Task: estimate the r²SCAN result for strontium orthostannate (P4<sub>2</sub>/ncm, #138).
Answer: electronic permittivity behind the polarons 3.64, static permittivity behind the polarons 14.4 and saturation velocity by the textbook estimate 1.20 10⁵ m/s

Task: estimate the r²SCAN result for Zn<sub>4</sub>Li<sub>2</sub>O<sub>5</sub> (Pnnm, #58).
Answer: electronic permittivity behind the polarons 3.92 and static permittivity behind the polarons 9.5

Task: estimate the r²SCAN result for copper(I) borate (R-3c, #167).
Answer: electronic permittivity behind the polarons 5.56

Task: estimate the perturbation theory for the dielectric response (r²SCAN) result for Be<sub>3</sub>PoTe<sub>2</sub> (P3m1, #156).
Answer: electronic permittivity behind the polarons 7.35